{"formula": "orthorhombic V₂O₃", "sg": "Pnma", "case": "at the lattice parameters of Ti₂O₃", "xc": "TPSS", "magnetization M [μB/atom]": 0.74}
{"formula": "wurtzite GaN", "sg": "P63mc", "case": "+1% uniaxial strain along [11-20]", "xc": "GW (G0W0@PBE)", "calculated bandgap [eV]": 2.98, "measured": "unstrained GaN (hexagonal, P63mc): band gap 3.5 eV (0 K)"}